- a-HfO2 slab with 6.7 surface OH per nm², tetrakis(dimethylamido)hafnium adsorbed on a full inhibitor layer of 1-hexyne (bound by BuCCH + OH* → C6H9* + H2O; 5.0 per nm²), less one molecule per cell,, 1.19 nm² periodic slab model: transition-state theory on ωB97M-V//r2SCAN+rVV10 (remark: not checked against measurements; one patch of a glass that a learned potential made; with estimated vibrations) Arrhenius activation energy of molecular desorption at 250 °C 0.89 eV, lg(k_des/s⁻¹), molecular desorption, T = 150 °C 8.5, lg(k_des/s⁻¹), molecular desorption, T = 250 °C 10.5, lg(k_des/s⁻¹), molecular desorption, T = 350 °C 11.9